Computed values

When cubic Ru (Fm-3m) (in biaxial tension in (111), equal strains in the plane, free along its normal) is calculated with DFT-r2SCAN (remark: run without spin, though a magnetic state lies lower at the highest stress; past the first instability in r2SCAN), the volume change (at 15% biaxial strain) is 21.5 % and the volume change (at 16% biaxial strain) is 22.1 %.